DFT results

Q: What does DFT-PBEsol give for TiRu2MoN4 (P-3m1) (on the lattice of CrRu2MoN4)?
A: The D(E) averaged from about 0.2 eV below to about 0.2 eV above EF is 0.728 states/eV per atom.